RbNpVO6 (space group C2)
functional: r²SCAN shifted to the HSE06 gap
absorption threshold for vertical transitions at α = 1 μm⁻¹: 4.88 eV
theoretical absorption edge offset above E_g: 1.27 eV
absorption threshold for vertical transitions at α = 10 μm⁻¹: 5.26 eV
absorption coefficient at 589 nm from direct transitions: 0.00 per μm
ideal solar cell efficiency η (thickness L = 0.5 μm, direct absorption): 0.1 %

pentahydroborite (CaB2O(OH)6·2H2O)
functional: r²SCAN+rVV10 shifted to the HSE06 gap
absorption threshold for vertical transitions at α = 1 μm⁻¹: 7.75 eV
theoretical absorption edge offset above E_g: 0.48 eV
absorption threshold for vertical transitions at α = 10 μm⁻¹: 8.68 eV
absorption coefficient at 589 nm from direct transitions: 0.00 per μm
ideal solar cell efficiency η (thickness L = 0.5 μm, direct absorption): 0.0 %

C10H8N12O2Zn2 (space group No. 15)
functional: r²SCAN+rVV10 shifted to the HSE06 gap
absorption threshold for vertical transitions at α = 1 μm⁻¹: 3.83 eV
theoretical absorption edge offset above E_g: 0.13 eV
absorption threshold for vertical transitions at α = 10 μm⁻¹: 3.91 eV
absorption coefficient at 589 nm from direct transitions: 0.00 per μm
ideal solar cell efficiency η (thickness L = 0.5 μm, direct absorption): 0.3 %

ZnSc2GeO6 (space group No. 146)
functional: r²SCAN shifted to the HSE06 gap
absorption threshold for vertical transitions at α = 1 μm⁻¹: 5.46 eV
theoretical absorption edge offset above E_g: 0.17 eV
absorption threshold for vertical transitions at α = 10 μm⁻¹: 6.11 eV
absorption coefficient at 589 nm from direct transitions: 0.00 per μm
ideal solar cell efficiency η (thickness L = 0.5 μm, direct absorption): 0.0 %

SrCaMnGaO5 (space group No. 5)
functional: r²SCAN+U shifted to the HSE06 gap
absorption threshold for vertical transitions at α = 1 μm⁻¹: 3.15 eV
theoretical absorption edge offset above E_g: 0.39 eV
absorption threshold for vertical transitions at α = 10 μm⁻¹: 4.29 eV
absorption coefficient at 589 nm from direct transitions: 0.00 per μm
ideal solar cell efficiency η (thickness L = 0.5 μm, direct absorption): 2.8 %

C11H16BrN (space group No. 4)
functional: r²SCAN+rVV10 shifted to the HSE06 gap
absorption threshold for vertical transitions at α = 1 μm⁻¹: 5.06 eV
theoretical absorption edge offset above E_g: 0.06 eV
absorption threshold for vertical transitions at α = 10 μm⁻¹: 5.31 eV
absorption coefficient at 589 nm from direct transitions: 0.00 per μm
ideal solar cell efficiency η (thickness L = 0.5 μm, direct absorption): 0.0 %

Rb2Na3InBr6 (space group No. 12)
functional: r²SCAN+rVV10 shifted to the HSE06 gap
absorption threshold for vertical transitions at α = 1 μm⁻¹: 3.91 eV
theoretical absorption edge offset above E_g: 0.24 eV
absorption threshold for vertical transitions at α = 10 μm⁻¹: 4.07 eV
absorption coefficient at 589 nm from direct transitions: 0.00 per μm
ideal solar cell efficiency η (thickness L = 0.5 μm, direct absorption): 0.1 %

LiBaCeCl6 (space group No. 163)
functional: r²SCAN+U shifted to the HSE06 gap
absorption threshold for vertical transitions at α = 1 μm⁻¹: 6.22 eV
theoretical absorption edge offset above E_g: 1.39 eV
absorption threshold for vertical transitions at α = 10 μm⁻¹: 7.89 eV
absorption coefficient at 589 nm from direct transitions: 0.00 per μm
ideal solar cell efficiency η (thickness L = 0.5 μm, direct absorption): 0.0 %

Pd(AsF6)2 (space group No. 2)
functional: r²SCAN+rVV10 shifted to the HSE06 gap
absorption threshold for vertical transitions at α = 1 μm⁻¹: 2.97 eV
theoretical absorption edge offset above E_g: 0.00 eV
absorption threshold for vertical transitions at α = 10 μm⁻¹: 5.92 eV
absorption coefficient at 589 nm from direct transitions: 0.00 per μm
ideal solar cell efficiency η (thickness L = 0.5 μm, direct absorption): 3.1 %

alpha-Li3Sc2(PO4)3
functional: r²SCAN shifted to the HSE06 gap
absorption threshold for vertical transitions at α = 1 μm⁻¹: 7.12 eV
theoretical absorption edge offset above E_g: 0.14 eV
absorption threshold for vertical transitions at α = 10 μm⁻¹: 7.27 eV
absorption coefficient at 589 nm from direct transitions: 0.00 per μm
ideal solar cell efficiency η (thickness L = 0.5 μm, direct absorption): 0.0 %

RbYSi2O6 (space group No. 15)
functional: r²SCAN shifted to the HSE06 gap
absorption threshold for vertical transitions at α = 1 μm⁻¹: 7.15 eV
theoretical absorption edge offset above E_g: 0.33 eV
absorption threshold for vertical transitions at α = 10 μm⁻¹: 7.82 eV
absorption coefficient at 589 nm from direct transitions: 0.00 per μm
ideal solar cell efficiency η (thickness L = 0.5 μm, direct absorption): 0.0 %

C13H8Cu2N3O4 (space group No. 9)
functional: r²SCAN+rVV10 shifted to the HSE06 gap
absorption threshold for vertical transitions at α = 1 μm⁻¹: 3.20 eV
theoretical absorption edge offset above E_g: 0.07 eV
absorption threshold for vertical transitions at α = 10 μm⁻¹: 5.53 eV
absorption coefficient at 589 nm from direct transitions: 0.00 per μm
ideal solar cell efficiency η (thickness L = 0.5 μm, direct absorption): 1.0 %

CH7F5N4Zr (space group No. 62)
functional: r²SCAN+rVV10 shifted to the HSE06 gap
absorption threshold for vertical transitions at α = 1 μm⁻¹: 6.40 eV
theoretical absorption edge offset above E_g: 0.29 eV
absorption threshold for vertical transitions at α = 10 μm⁻¹: 7.46 eV
absorption coefficient at 589 nm from direct transitions: 0.00 per μm
ideal solar cell efficiency η (thickness L = 0.5 μm, direct absorption): 0.0 %

C6H10INO2 (space group P-1)
functional: r²SCAN+rVV10 shifted to the HSE06 gap
absorption threshold for vertical transitions at α = 1 μm⁻¹: 4.94 eV
theoretical absorption edge offset above E_g: 0.08 eV
absorption threshold for vertical transitions at α = 10 μm⁻¹: 5.77 eV
absorption coefficient at 589 nm from direct transitions: 0.00 per μm
ideal solar cell efficiency η (thickness L = 0.5 μm, direct absorption): 0.0 %

K2MgSnSe4 (space group I-42m)
functional: r²SCAN+rVV10 shifted to the HSE06 gap
absorption threshold for vertical transitions at α = 1 μm⁻¹: 3.01 eV
theoretical absorption edge offset above E_g: 0.07 eV
absorption threshold for vertical transitions at α = 10 μm⁻¹: 3.33 eV
absorption coefficient at 589 nm from direct transitions: 0.00 per μm
ideal solar cell efficiency η (thickness L = 0.5 μm, direct absorption): 4.3 %

C14H12Ag2N2O4 (space group No. 15)
functional: r²SCAN+rVV10 shifted to the HSE06 gap
absorption threshold for vertical transitions at α = 1 μm⁻¹: 4.06 eV
theoretical absorption edge offset above E_g: 0.81 eV
absorption threshold for vertical transitions at α = 10 μm⁻¹: 4.29 eV
absorption coefficient at 589 nm from direct transitions: 0.00 per μm
ideal solar cell efficiency η (thickness L = 0.5 μm, direct absorption): 0.8 %

Sr4AlNbO8 (space group No. 14)
functional: r²SCAN shifted to the HSE06 gap
absorption threshold for vertical transitions at α = 1 μm⁻¹: 4.87 eV
theoretical absorption edge offset above E_g: 0.26 eV
absorption threshold for vertical transitions at α = 10 μm⁻¹: 5.26 eV
absorption coefficient at 589 nm from direct transitions: 0.00 per μm
ideal solar cell efficiency η (thickness L = 0.5 μm, direct absorption): 0.0 %

Fr2CoSiO4 (space group No. 36)
functional: r²SCAN+U shifted to the HSE06 gap
absorption threshold for vertical transitions at α = 1 μm⁻¹: 4.41 eV
theoretical absorption edge offset above E_g: 0.56 eV
absorption threshold for vertical transitions at α = 10 μm⁻¹: 5.14 eV
absorption coefficient at 589 nm from direct transitions: 0.00 per μm
ideal solar cell efficiency η (thickness L = 0.5 μm, direct absorption): 0.0 %

HfV2O6 (space group No. 8)
functional: r²SCAN+U shifted to the HSE06 gap
absorption threshold for vertical transitions at α = 1 μm⁻¹: 2.85 eV
theoretical absorption edge offset above E_g: 0.07 eV
absorption threshold for vertical transitions at α = 10 μm⁻¹: 4.85 eV
absorption coefficient at 589 nm from direct transitions: 0.00 per μm
ideal solar cell efficiency η (thickness L = 0.5 μm, direct absorption): 5.8 %

TbFe(CN)6·4H2O (space group No. 63)
functional: r²SCAN+rVV10 shifted to the HSE06 gap
remark: 4f levels left out
absorption threshold for vertical transitions at α = 1 μm⁻¹: 3.10 eV
theoretical absorption edge offset above E_g: 0.21 eV
absorption threshold for vertical transitions at α = 10 μm⁻¹: 4.63 eV
absorption coefficient at 589 nm from direct transitions: 0.00 per μm
ideal solar cell efficiency η (thickness L = 0.5 μm, direct absorption): 1.6 %

C19H20Ru (space group P-1)
functional: r²SCAN+rVV10 shifted to the HSE06 gap
absorption threshold for vertical transitions at α = 1 μm⁻¹: 3.26 eV
theoretical absorption edge offset above E_g: 0.04 eV
absorption threshold for vertical transitions at α = 10 μm⁻¹: 3.39 eV
absorption coefficient at 589 nm from direct transitions: 0.00 per μm
ideal solar cell efficiency η (thickness L = 0.5 μm, direct absorption): 2.5 %

LuY7O12 (space group No. 24)
functional: r²SCAN shifted to the HSE06 gap
absorption threshold for vertical transitions at α = 1 μm⁻¹: 5.72 eV
theoretical absorption edge offset above E_g: 0.11 eV
absorption threshold for vertical transitions at α = 10 μm⁻¹: 6.47 eV
absorption coefficient at 589 nm from direct transitions: 0.00 per μm
ideal solar cell efficiency η (thickness L = 0.5 μm, direct absorption): 0.0 %

K2TlSc3F12 (space group No. 166)
functional: r²SCAN shifted to the HSE06 gap
absorption threshold for vertical transitions at α = 1 μm⁻¹: 6.73 eV
theoretical absorption edge offset above E_g: 0.25 eV
absorption threshold for vertical transitions at α = 10 μm⁻¹: 6.85 eV
absorption coefficient at 589 nm from direct transitions: 0.00 per μm
ideal solar cell efficiency η (thickness L = 0.5 μm, direct absorption): 0.0 %

SrAg2PbBr6 (space group No. 148)
functional: r²SCAN shifted to the HSE06 gap + SOC
absorption threshold for vertical transitions at α = 1 μm⁻¹: 3.52 eV
theoretical absorption edge offset above E_g: 0.06 eV
absorption threshold for vertical transitions at α = 10 μm⁻¹: 3.54 eV
absorption coefficient at 589 nm from direct transitions: 0.00 per μm
ideal solar cell efficiency η (thickness L = 0.5 μm, direct absorption): 1.2 %